| Crystal | Symmetry | Theory | Energy of formation [eV per atom] |
|---|---|---|---|
| Sc3TlB | Pm-3m, No. 221 | DFT-LDA | -0.4 |
| Th3Ni3As4 | I-43d, No. 220 | r2SCAN meta-GGA | -1.2 |